First-principles data

With rev-vdW-DF2, we obtain for the band of the bend of OH bonded to Si and Zr (one mode per cell) at the reacting site after the step O-SiMe3* + ZrCl4 → O-ZrCl3* + SiMe3Cl (earlier: SiMe3(NMe2) binds at O-H and loses NMe2 as HNMe2) on α-cristobalite SiO₂(101) surface with 4.9 single silanol groups per nm² (1.6 nm² surface cell) (remark: such values missed their lab check in r2SCAN+rVV10; the product may have lower forms) a vibrational frequency in the harmonic approximation of 1104 cm^-1.
Calculations on the band of the symmetric Si-N stretch of NH bonded to two Si (mixed with the motion of the slab's own bonds; bend of SiH bonded to two Cl and N; one mode per cell) at the reacting site after the step N-H* + SiHCl3 → N-SiHCl2* + HCl on β-Si3N4(0001) with 6.0 NH2 and 6.0 NH per nm² (1.5 nm² cell) with rev-vdW-DF2 (remark: such values missed their lab check in r2SCAN+rVV10; the product may have lower forms; less sure, as it couples to atoms that were held) yield a vibrational frequency in the harmonic approximation of 750 cm^-1.
Calculations on the C–Ga complex (C_{O}–Ga_{Al}) in alpha-aluminium oxide (charge +3, C1 symmetry, local vibrational mode: the highest of 2) with RPBE at r2SCAN's lattice (remark: its lab check passed, but had no case like this) yield a vibrational frequency in the harmonic approximation of 1034 cm^-1.
With RPBE at r2SCAN's lattice, we obtain for C on O's site next to Ge on Zr's site in monoclinic ZrO2 (space group P21/c) (charge +2, at a 3-fold site of O, C1 symmetry, local vibrational mode: the highest of 2, mainly a stretch of O-C) (remark: its lab check passed, but had no case like this) a vibrational frequency in the harmonic approximation of 1403 cm^-1.
Calculations on the Al–N complex (Al_{Ga}–Nᵢ) in gallium(III) nitride (GaN) (charge +1, Cs symmetry, local vibrational mode: the 2nd highest of 6, mainly a stretch of N-Al) with PBEsol at r2SCAN's lattice (remark: may lie within the host's longitudinal optical band) yield a vibrational frequency in the harmonic approximation of 747 cm^-1.
Calculations on Y on Ge's site next to interstitial H in α-quartz GeO2 (space group P3121) (charge 0, C1 symmetry, local vibrational mode: the highest of 4, mainly a stretch of O-H) with RPBE at r2SCAN's lattice yield a harmonic frequency calculated in the 72-atom host supercell with one k-point of 3283 cm^-1.
Calculations on the band of the skeletal bend at N bonded to two C, Hf and Si (mixed with the skeletal bend at Si bonded to two C, N and O; one mode per cell) at the reacting site after the step SiMe2(NMe2)2 → SiMe2(NMe2)* + NMe2* on clean (1̄11) surface of HfO₂ in the monoclinic phase (1.3 nm² surface cell) with r2SCAN+rVV10 (remark: such values missed their lab check in r2SCAN+rVV10; the product may have lower forms) yield a vibrational frequency in the harmonic approximation of 418 cm^-1 and a harmonic wavenumber with deuterium substituted for hydrogen of 369 cm^-1.
With r2SCAN, we obtain for the Si–Ti complex (Si_{C}–Ti_{Si}) in 4H-carborundum (4H polytype, charge +3, Cs symmetry, local vibrational mode: the 2nd highest of 6, mostly of atoms other than the defect's Si, in a phonon gap) (remark: its lab check passed, but had no case like this; the ground state's spin is unsure) a vibrational frequency in the harmonic approximation of 710 cm^-1.
With PBEsol, we obtain for the O–P complex (O_{S}–P_{S}) in 2H-molybdenum(IV) sulfide (space group P6₃/mmc, no. 194) (2H polytype, at the measured lattice, charge -1, C3v symmetry, local vibrational mode: the 3rd highest of 3, mostly of atoms other than the defect's O and P, in a phonon gap) (remark: its lab check passed, but had no case like this) a vibrational frequency in the harmonic approximation of 242 cm^-1.
Calculations on the N–Si complex (N_{O}–Si_{Y}) in cubic yttrium(III) oxide (space group Ia3̄, no. 206) (charge +3, C1 symmetry, local vibrational mode: the 2nd highest of 5) with r2SCAN (remark: its lab check passed, but had no case like this) yield a vibrational frequency in the harmonic approximation of 904 cm^-1, a wavenumber ν̃ in the harmonic approximation (Si-30 replacing Si-28 on the defect's Si site) of 891 cm^-1 and a ¹⁸O-labelled mode wavenumber in the harmonic approximation (label replacing one ¹⁶O at 1.64 Å from the Si of the defect) of 889 cm^-1.
With RPBE at r2SCAN's lattice, we obtain for the vacancy–H complex (V_{As}–Hᵢ) in gallium(III) arsenide (GaAs) (charge +2, C3v symmetry, local vibrational mode: the highest of 2, mainly a stretch of Ga-H) a harmonic frequency calculated in the 64-atom host supercell with one k-point of 1519 cm^-1.
Calculations on the band of the torsion of CH3 bonded to N (the higher in wavenumber of 2 such; 3 modes per cell) at the reacting site after the step C-H* + Hf(NMe2)4 → C-Hf(NMe2)3* + HNMe2 on diamond (111) slab with every top-layer C capped by a single H (0.9 nm² surface cell) with r2SCAN+rVV10 (remark: the product may have lower forms) yield an intensity-weighted band center in the harmonic approximation of 373 cm^-1 and a harmonic wavenumber with deuterium substituted for hydrogen of 299 cm^-1.